Calculated properties

## monoclinic As1 Mg1 O4 Rb1 in P2₁/m, monoclinic
HSE06 results
theoretical Eg: 5.54 eV

## cubic Ac8 Ba1 Ga8 O48 Sr7 Ti8 in F4̄3m, cubic
PBE0 results
formation energy from the elements: -3.06 eV/atom